DFT results

bilayer with PbBi2Te4 on top of In2Se3-tet by r2SCAN+rVV10 → binding energy 12.6 meV/Å², spacing 3.58 Å, interface dipole -0.00539 eV
GaSb/Al0.4375Ga0.5625As0.125Sb0.875 on GaSb(001) by HSE06 + SOC → electron barrier from the first layer into the second 0.247 eV, hole barrier from the first layer into the second 0.230 eV, computed first layer's gap 0.589 eV, computed second layer's gap 1.07 eV
Ta (110) on SiO2 (100) [P4_12_12] by r2SCAN+rVV10 with HSE06 band edges (remark: this method failed a lab check: a barrier's change between two metals on one substrate) → electron barrier 2.75 eV, hole barrier 4.81 eV
Fm-3m Cu(100) on Pm-3m K3OI(100) by r2SCAN+rVV10 → shortest distance across 1.95 Å, interface dipole 3.57 eV
bilayer with MgBr2 on top of SnSe2 by r2SCAN+rVV10 → binding energy 10.2 meV/Å², spacing 3.56 Å, interface dipole -0.0600 eV
P-4m2 AlInAs2(100) [zincblende (110)] on Pnnm RuSb2(010) by r2SCAN+rVV10 with HSE06 band edges → valence offset (film less substrate) 0.0354 eV, conduction offset (film less substrate) 0.912 eV
Sc2(SeO3)3 (space group P63/m) by DD-RSH-CAM with spin-orbit coupling → computed excess of the least direct gap over the band gap by DD-RSH-CAM 0.09 eV
Te (10-10) on top of BaF2 (110) by r2SCAN+rVV10 → work of separation 0.366 J/m², shortest distance across 3.04 Å, interface dipole 0.959 eV